Simulation summary

## Ni2IrPt3 (space group No. 65)
r2SCAN results
nearest neighbours (Ni–Pt): 2.61 Å
nearest neighbours (Ni–Ir): 2.71 Å

## TlSrYCl6 (space group No. 163)
r2SCAN+rVV10 results
nearest neighbours (Y–Cl): 2.64 Å
nearest neighbours (Sr–Cl): 2.88 Å
nearest neighbours (Tl–Cl): 3.17 Å

## Co2MnFe3(PO4)6 (space group No. 146)
r2SCAN+U results
nearest neighbours (P–O): 1.50 Å
nearest neighbours (Mn–O): 1.85 Å
nearest neighbours (Fe–O): 1.90 Å
nearest neighbours (Co–O): 2.04 Å

## Ag6SF5 (space group No. 12)
r2SCAN results
nearest neighbours (Ag–F): 2.29 Å
nearest neighbours (Ag–S): 2.45 Å

## NaNpO3 (space group No. 9)
r2SCAN+U results
nearest neighbours (Np–O): 2.01 Å
nearest neighbours (Na–O): 2.35 Å

## Ti3Ni2Cu3 (space group No. 189)
r2SCAN results
nearest neighbours (Ti–Ni): 2.45 Å
nearest neighbours (Ni–Cu): 2.55 Å

## UBi (space group No. 221)
r2SCAN+rVV10 results
nearest neighbours (U–Bi): 3.31 Å

## RuP3O9 (space group No. 14)
r2SCAN results
nearest neighbours (P–O): 1.48 Å
nearest neighbours (Ru–O): 2.02 Å

## YMgPd2As2 (space group P63/mmc)
r2SCAN results
nearest neighbours (Pd–As): 2.50 Å
nearest neighbours (Mg–Pd): 2.81 Å
nearest neighbours (Y–As): 3.01 Å

## C12H13NO3 (space group No. 4)
r2SCAN+rVV10 results
nearest neighbours (C–H): 1.08 Å
nearest neighbours (C–O): 1.21 Å
nearest neighbours (C–N): 1.34 Å
nearest neighbours (C–C): 1.39 Å

## Pt12AuIn3 (space group No. 123)
r2SCAN results
nearest neighbours (Pt–In): 2.82 Å
nearest neighbours (Pt–Au): 2.83 Å
nearest neighbours (Pt–Pt): 2.83 Å

## KAuBr4 (space group No. 14)
r2SCAN+rVV10 results
nearest neighbours (Au–Br): 2.45 Å
nearest neighbours (K–Br): 3.30 Å

## Bi2MgSe4 (space group No. 227)
r2SCAN+rVV10 results
nearest neighbours (Mg–Se): 2.59 Å
nearest neighbours (Bi–Se): 2.93 Å

## MnCo2 (space group No. 139)
r2SCAN results
nearest neighbours (Co–Co): 2.39 Å
nearest neighbours (Mn–Co): 2.53 Å

## NaPaCl14 (space group No. 1)
r2SCAN+rVV10 results
nearest neighbours (Cl–Cl): 2.00 Å
nearest neighbours (Pa–Cl): 2.52 Å
nearest neighbours (Na–Cl): 2.74 Å

## LaYMg (space group No. 12)
r2SCAN results
nearest neighbours (Mg–Mg): 3.01 Å
nearest neighbours (Y–Mg): 3.37 Å
nearest neighbours (La–Mg): 3.49 Å

## Mg2RuIrP2 (space group No. 72)
r2SCAN results
nearest neighbours (Ru–P): 2.37 Å
nearest neighbours (Ir–P): 2.45 Å
nearest neighbours (Mg–P): 2.60 Å

## CsErSe2 (space group No. 166)
r2SCAN+rVV10 results
nearest neighbours (Er–Se): 2.85 Å
nearest neighbours (Cs–Se): 3.55 Å

## Au2CuAl (space group C2/m)
r2SCAN results
nearest neighbours (Cu–Al): 2.59 Å
nearest neighbours (Au–Al): 2.70 Å

## La6N5F (space group No. 12)
r2SCAN results
nearest neighbours (La–N): 2.51 Å
nearest neighbours (La–F): 2.73 Å

## Bi2MnInO6 (space group No. 1)
r2SCAN+U results
nearest neighbours (Mn–O): 1.93 Å
nearest neighbours (In–O): 2.09 Å
nearest neighbours (Bi–O): 2.20 Å

## Mg5Ir6Si (space group No. 71)
r2SCAN results
nearest neighbours (Ir–Si): 2.52 Å
nearest neighbours (Mg–Ir): 2.60 Å

## HfTiRh (space group P4/mmm)
r2SCAN results
nearest neighbours (Ti–Rh): 2.71 Å
nearest neighbours (Hf–Rh): 2.80 Å

## K3AgS2 (space group No. 167)
r2SCAN+rVV10 results
nearest neighbours (Ag–S): 2.34 Å
nearest neighbours (K–S): 3.18 Å

## Ho5Ir2 (space group No. 15)
r2SCAN results
nearest neighbours (Ho–Ir): 2.72 Å

## barentsite (Na7Al(CO3)2(HCO3)2F4)
r2SCAN results
nearest neighbours (H–O): 1.03 Å
nearest neighbours (C–O): 1.25 Å
nearest neighbours (Al–F): 1.81 Å
nearest neighbours (Na–F): 2.18 Å
nearest neighbours (Na–O): 2.29 Å

## Y3Ag3SnSe8 (space group R-3m)
r2SCAN+rVV10 results
nearest neighbours (Sn–Se): 2.74 Å
nearest neighbours (Y–Se): 2.83 Å
nearest neighbours (Ag–Se): 2.85 Å

## K5PuO6 (space group No. 12)
r2SCAN results
nearest neighbours (Pu–O): 2.00 Å
nearest neighbours (K–O): 2.63 Å

## TlCoScF6 (space group No. 12)
r2SCAN+U results
nearest neighbours (Co–F): 1.98 Å
nearest neighbours (Sc–F): 2.00 Å
nearest neighbours (Tl–F): 2.51 Å

## Ba4P (space group No. 43)
r2SCAN+rVV10 results
nearest neighbours (Ba–P): 3.12 Å

## NiAl2Si (space group No. 62)
r2SCAN results
nearest neighbours (Ni–Si): 2.37 Å
nearest neighbours (Ni–Al): 2.39 Å

## RuZn7 (space group No. 225)
r2SCAN results
nearest neighbours (Ru–Zn): 2.69 Å
nearest neighbours (Zn–Zn): 2.69 Å